Computed values

| formula | symmetry | system | theory | remark | result |
|---|---|---|---|---|---|
| LuBiC$_3$N$_6$ | R3 | biaxially strained by +2% in the (0001) plane, cell otherwise fixed | LAK | doubtful | directionally averaged hole effective mass (harmonic mean) 1.805 m0 |
| MgZnSn$_2$P$_4$O$_{16}$ | C2/m | under biaxial strain of +1.5% in the (001) plane | r²SCAN | - | directionally averaged hole effective mass (harmonic mean) 2.076 m0; energy relative to the unstrained structure 4.046 meV/atom; average in-plane stress (tensile positive) 4.168 GPa |
| scheelite YNbO$_4$ | - | under biaxial strain of +2% in the (001) plane | PBEsol | doubtful | directionally averaged hole effective mass (harmonic mean) 1.805 m0 |
| Na$_2$ZnSiSe$_4$ | I$\bar{4}$ | under 2 GPa | TASK | - | directionally averaged hole effective mass (harmonic mean) 0.649 m0 |